Computed values

compound, case, method, remark, result
P21/c Hf0.5Zr0.5O2 with 18.8% of the cations replaced by Sn, "zero pressure, one Hf13Zr13Sn6O64 SQS", r2SCAN+rVV10, -, monoclinic β angle 98.4 °; crystal volume per cation-sublattice site 34.84 Å³
monoclinic (P21/c) Hf0.5Zr0.5O2 with S on 6.25% of the anion sites, "zero pressure, one Hf16Zr16O60S4 SQS", r2SCAN+rVV10, -, monoclinic β angle 98.6 °; crystal volume per cation-sublattice site 35.25 Å³
P21/c Hf0.5Zr0.5O2 with 6.25% of the cations replaced by Ce, "εxx = εyy = +1% referred to the polar phase's (001) plane, this phase's own lowest-energy orientation, one SQS realization, Hf15Zr15Ce2O64", r2SCAN+rVV10, -, monoclinic β angle 98.8 °; crystal volume per cation-sublattice site 35.27 Å³; mean biaxial stress (tension positive) 3.3 GPa
P21/c HfO2 with 9.38% of the cations replaced by Ti, "zero pressure, one Hf29Ti3O64 SQS", r2SCAN+rVV10, -, monoclinic β angle 99.3 °; crystal volume per cation-sublattice site 33.82 Å³
ZrO2 in the monoclinic P21/c phase, "lattice-matched to the polar phase's (011) plane under -2% biaxial strain, in its own preferred orientation by energy", r2SCAN+rVV10, -, monoclinic β angle 96.6 °; crystal volume per cation-sublattice site 35.74 Å³; mean biaxial stress (tension positive) 4.1 GPa
Cd-substituted m-phase HfO2 (P21/c) with a Cd cation fraction of 9.38% and a compensating O-vacancy fraction of 4.69%, "zero pressure, one Hf29Cd3O61 SQS", r2SCAN+rVV10, -, monoclinic β angle 99.0 °; crystal volume per cation-sublattice site 34.58 Å³
"P21/c-phase ZrO2 with 6.25% Ge on cation sites, the dopants filling adjacent cation planes in turn, with the plane normal along the polar phase's b axis", Zr30Ge2O64 cell at its equilibrium lattice parameters, r2SCAN+rVV10, -, monoclinic β angle 98.9 °; crystal volume per cation-sublattice site 34.97 Å³
m-Hf0.5Zr0.5O2 (space group P21/c) with substitutional La at 6.25% and Ge at 3.12% of cation sites plus charge-compensating vacancies at 1.56% of O sites, "zero pressure, one Zr15Hf14La2GeO63 SQS", r2SCAN+rVV10, -, monoclinic β angle 98.6 °; crystal volume per cation-sublattice site 35.20 Å³
P21/c ZrO2 with 6.25% of the cations replaced by Te, "zero pressure, one Zr30Te2O64 SQS", r2SCAN+rVV10, -, monoclinic β angle 99.1 °; crystal volume per cation-sublattice site 35.49 Å³
"monoclinic (P21/c) ZrO2 with Y on 3.12% of the cation sites, Ga on 3.12% of the cation sites and compensating vacancies on 1.56% of the O sites", "stress-free, one quasi-random Zr30YGaO63 cell", r2SCAN+rVV10, -, monoclinic β angle 99.2 °; crystal volume per cation-sublattice site 35.13 Å³
"Y/Nb co-substituted ZrO2 (monoclinic, P21/c) with cation fractions of 6.25% and 6.25%, respectively", "εxx = εyy = -2% referred to the polar phase's (001) plane, this phase's own lowest-energy orientation, one SQS realization, Zr28Y2Nb2O64", r2SCAN+rVV10, -, monoclinic β angle 97.8 °; crystal volume per cation-sublattice site 34.12 Å³; mean biaxial stress (tension positive) -9.3 GPa
P21/c Hf0.5Zr0.5O2 with 6.25% of the cations replaced by Ge, "zero pressure, one Hf15Zr15Ge2O64 SQS", r2SCAN+rVV10, -, monoclinic β angle 98.8 °; crystal volume per cation-sublattice site 34.50 Å³
m-HfO2 (space group P21/c) with substitutional Gd at 12.5% and Ti at 6.25% of cation sites plus charge-compensating vacancies at 3.12% of O sites, "zero pressure, one Hf26Gd4Ti2O62 SQS", r2SCAN+rVV10, -, monoclinic β angle 99.1 °; crystal volume per cation-sublattice site 34.80 Å³
m-ZrO2 (space group P21/c) with substitutional La at 12.5% and Ce at 6.25% of cation sites plus charge-compensating vacancies at 3.12% of O sites, "zero pressure, one Zr26La4Ce2O62 SQS", r2SCAN+rVV10, -, monoclinic β angle 97.5 °; crystal volume per cation-sublattice site 36.81 Å³
monoclinic (P21/c) ZrO2 with Tm on 18.8% of the cation sites and compensating vacancies on 4.69% of the O sites, "stress-free, one quasi-random Zr26Tm6O61 cell", r2SCAN+rVV10, the monoclinic phase is strongly distorted, monoclinic β angle 97.8 °; crystal volume per cation-sublattice site 35.57 Å³
monoclinic (P21/c) Hf0.5Zr0.5O2 with La on 3.12% of the cation sites and Ta on 3.12% of the cation sites, "stress-free, one quasi-random Hf15Zr15LaTaO64 cell", r2SCAN+rVV10, -, monoclinic β angle 98.9 °; crystal volume per cation-sublattice site 34.85 Å³